With r²SCAN ΔSCF on r²SCAN+rVV10 geometries, we obtain for an O atom (bonded to H and C, and to Ru of the surface; donating an H bond to O) of intact adsorbed acetylacetone (enol) on clean Ru(0001) (coverage 0.99 × 10¹⁴ cm⁻²) (remark: its lab check passed, but had no case like this) a core-level O 1s binding energy (from the Fermi level, calibrated to one measured line) of 532.65 eV.
Calculations on an O atom (bonded to C, and to 2 Hf of the surface) of intact adsorbed acetone on OH-terminated amorphous HfO2 (6.7 OH nm⁻²) (coverage 0.84 × 10¹⁴ cm⁻²) with HSE06 ΔSCF on r²SCAN+rVV10 geometries (remark: its lab check passed, but had no case like this; one small patch, and a learned potential made the glass; a bond of the surface opens) yield a core-level O 1s binding energy (from the vacuum level of the adsorbate-free surface, calibrated to one measured line) of 535.80 eV and a core-level O 1s binding-energy shift (relative to the substrate's own line) of 1.45 eV.
Calculations on an O atom (in C5O5W; bonded to C; one of 3 alike) of reacted W(CO)6 (split into C5O5W (on W) and CO (on W)) on bare W(110) (coverage 0.88 per nm²) with RPBE ΔSCF on r²SCAN+rVV10 geometries (remark: its lab check passed, but had no case like this; other products may be lower; a charge-transfer final state, so the main line may lie higher) yield a core-level O 1s binding energy (from the Fermi level, calibrated to one measured line) of 532.50 eV.
With HSE06 ΔSCF on r²SCAN+rVV10 geometries, we obtain for an O atom (bonded to Ru, and to Si of the surface) of intact adsorbed RuO4 on dehydrated a-SiO2 (strained, exposed Si sites, 1.4 free OH nm⁻²) (coverage 0.69 × 10¹⁴ cm⁻²) (remark: its lab check passed, but had no case like this; one small patch, and a learned potential made the glass; the surface is metastable, as it has a lower form; less sure, as electrons probably drifted into a level that the hole pulls down) a core-level O 1s binding energy (from the vacuum level of the adsorbate-free surface, calibrated to one measured line) of 538.66 eV and a core-level O 1s binding-energy shift (relative to the substrate's own line) of 0.50 eV.
Calculations on a surface O atom (bonded to 2 Ti; level with the surface's top heavy atom; one of 9 alike) of bare anatase-phase TiO2 (001) substrate with r²SCAN ΔSCF on r²SCAN+rVV10 geometries (remark: the real surface's full reconstruction is left out) yield a core-level O 1s binding energy (from the vacuum level, calibrated to one measured line) of 534.50 eV, a core-level O 1s binding-energy shift (relative to the substrate's own line) of -0.62 eV, an initial-state part of the O 1s shift (relative to the substrate's own line) of -0.70 eV and a final-state (screening) part of the O 1s shift (relative to the substrate's own line) of 0.08 eV.
With r²SCAN ΔSCF on r²SCAN+rVV10 geometries, we obtain for a surface O atom (bonded to 3 Zr; 1.8 Å below the surface's top heavy atom; one of 3 alike) of hydroxylated monoclinic ZrO2(-111), with 4.5 bridging OH per nm² (remark: its lab check passed, but had no case like this) a core-level O 1s binding energy (from the vacuum level, calibrated to one measured line) of 534.34 eV, a core-level O 1s binding-energy shift (relative to the substrate's own line) of -0.32 eV, an initial-state part of the O 1s shift (relative to the substrate's own line) of -0.40 eV and a final-state (screening) part of the O 1s shift (relative to the substrate's own line) of 0.08 eV.
With RPBE ΔSCF on r²SCAN+rVV10 geometries, we obtain for an O atom (bonded to H and C, and to Cu of the surface; donating an H bond to O) of intact adsorbed hexafluoroacetylacetone (enol) on clean Cu(111) (coverage 1.14 × 10¹⁴ cm⁻²) (remark: its lab check passed, but had no case like this) a core-level O 1s binding energy (from the Fermi level, calibrated to one measured line) of 532.32 eV.
Calculations on a surface O atom (bonded to Al, and to Mo of the adsorbate; 0.6 Å above the adsorbate-free surface's top heavy atom) beside the adsorbed product of the step O-H* + MoF6 → O-MoF5* + HF on hydroxylated α-Al2O3 (0001) facet with bridge-bonded OH at a surface concentration of 15.3/nm² (coverage 0.73 × 10¹⁴ cm⁻²) with r²SCAN ΔSCF on r²SCAN+rVV10 geometries (remark: its lab check passed, but had no case like this; the product may have lower forms; less sure, as electrons probably drifted into a level that the hole pulls down) yield a core-level O 1s binding energy (from the vacuum level of the adsorbate-free surface, calibrated to one measured line) of 536.00 eV, a core-level O 1s binding-energy shift (relative to the substrate's own line) of 1.76 eV and a final-state (screening) part of the O 1s shift (relative to the substrate's own line) of -0.92 eV.
Calculations on a surface O atom (bonded to 3 La; 2.8 Å below the surface's top heavy atom; one of 2 alike) of fluorinated hexagonal La2O3(0001), with 15.0 F per nm² with HSE06 ΔSCF on r²SCAN+rVV10 geometries (remark: its lab check passed, but had no case like this; one of several forms of this termination; the surface is metastable, as it has a lower form; a little less sure, as it converged slowly) yield a core-level O 1s binding energy (from the vacuum level, calibrated to one measured line) of 534.02 eV.
Calculations on an O atom (in C5H9O2; bonded to H and C; donating an H bond to O) of reacted acetylacetone (enol) (turned into C5H9O2 (with H from the slab, on Si)) on hydrogen-passivated Si(110) surface with one H per outermost Si atom (coverage 0.80 × 10¹⁴ cm⁻²) with HSE06 ΔSCF on r²SCAN+rVV10 geometries (remark: other products may be lower) yield a core-level O 1s binding energy (from the vacuum level of the adsorbate-free surface, calibrated to one measured line) of 537.73 eV.
With PBEsol ΔSCF on r²SCAN+rVV10 geometries, we obtain for an O atom (bonded to C, and to Mo of the surface) of intact adsorbed RuCpEt(CO)2 on clean Mo(110) (coverage 0.89 × 10¹⁴ cm⁻²) (remark: its lab check passed, but had no case like this) a core-level O 1s binding energy (from the Fermi level, calibrated to one measured line) of 531.06 eV.
Calculations on an O atom (bonded to C, and to Si and Co of the surface) of intact adsorbed HCHO on adsorbate-free (111) surface of CoSi2 with Si/Co/Si as its top three atomic layers (coverage 0.91 × 10¹⁴ cm⁻²) with r²SCAN ΔSCF on r²SCAN+rVV10 geometries (remark: its lab check passed, but had no case like this) yield a core-level O 1s binding energy (from the Fermi level, calibrated to one measured line) of 531.45 eV.
With PBEsol ΔSCF on r²SCAN geometries, we obtain for an O atom (bonded to 1 Ti at 1.96 Å and 2 Hf at 2.09 to 2.24 Å; 2.3 Å from the defect's centre; 2.1 Å into the amorphous HfO2 from the electrode's outer plane) at an O vacancy (2.1 Å into the amorphous HfO2 from the electrode's outer plane) in a stack of amorphous HfO2 between TiN(001) electrodes with 5.2 more O per nm² (remark: atoms' shifts narrowly missed their lab check; one small model of the interface; the stack has a lower, rebuilt form; the oxide's binding energies are probably too high) a core-level O 1s binding energy (from the Fermi level, calibrated to one measured line) of 530.63 eV.
Calculations on a surface O atom (bonded to 3 Ga; 1.5 Å below the surface's top heavy atom) of clean amorphous InGaZnO4 surface with PBEsol ΔSCF on r²SCAN+rVV10 geometries (remark: its lab check passed, but had no case like this; one small patch, and a learned potential made the glass) yield a core-level O 1s binding energy (from the vacuum level, calibrated to one measured line) of 537.20 eV and a core-level O 1s binding-energy shift (relative to the substrate's own line) of 1.12 eV.
With r²SCAN ΔSCF on r²SCAN+rVV10 geometries, we obtain for an O atom (in Cl2MoO; bonded to Mo, and to Al of the surface) of the adsorbed product of the step MoO2Cl2 → MoOCl2* + O* on clean Al(111) (coverage 0.91 × 10¹⁴ cm⁻²) (remark: its lab check passed, but had no case like this; the product may have lower forms) a core-level O 1s binding energy (from the Fermi level, calibrated to one measured line) of 530.23 eV.
Calculations on an O atom (in ClMoO2; bonded to Mo) of the adsorbed product of the step O-H* + MoO2Cl2 → O-MoO2Cl* + HCl on hydroxyl-terminated wurtzite ZnO(0001) with bridging OH at a surface density of 5.6 nm⁻² (coverage 0.92 × 10¹⁴ cm⁻²) with PBEsol ΔSCF on r²SCAN+rVV10 geometries (remark: its lab check passed, but had no case like this; the slab has an unscreened polarization field; the slab's own field lowers the top's lines by roughly 0.2 eV against the substrate's; the product may have lower forms; less sure, as electrons probably drifted into a level that the hole pulls down) yield a core-level O 1s binding energy (from the vacuum level of the adsorbate-free surface, calibrated to one measured line) of 534.08 eV and a core-level O 1s binding-energy shift (relative to the substrate's own line) of 0.56 eV.
Calculations on an O atom (bonded to 2 Si at 1.64 to 1.70 Å with an angle of 102°; 3.6 Å from the defect's centre; 3.2 Å into the amorphous SiO2 from the electrode's outer plane) at Cl on O's site (2.0 Å into the amorphous SiO2 from the electrode's outer plane) in a stack of Mo(110)/a-SiO2/Mo(110) (+1.8 O/nm²) with LAK ΔSCF on r²SCAN geometries (remark: atoms' shifts narrowly missed their lab check; one small model of the interface; the stack has a lower, rebuilt form; includes a wider rearrangement of the stack; atoms move off their sites; the oxide's binding energies are probably too high) yield a core-level O 1s binding energy (from the Fermi level, calibrated to one measured line) of 530.91 eV.
Calculations on an O atom (bonded to 1 Al at 1.73 Å and 1 Ta at 1.85 Å with an angle of 129°; 1.9 Å into the amorphous Al2O3 from the electrode's outer plane) in a stack of a-Al2O3 between two TaN(001) contacts (4.8 extra O/nm²) with PBEsol ΔSCF on r²SCAN geometries (remark: atoms' shifts narrowly missed their lab check; one small model of the interface; the stack has a lower, rebuilt form; the oxide's binding energies are probably too high) yield a core-level O 1s binding energy (from the Fermi level, calibrated to one measured line) of 530.58 eV.